Computed values

Calculations on Cd2ZnS3(11-20) surface (No. 156) (4.1 Å film) with PBE yield an electron affinity of 3.81 eV.
Calculations on the (010) surface of In2AlPAs2 (Cm) (8.4 Å film) with LDA yield an electron affinity of 4.14 eV.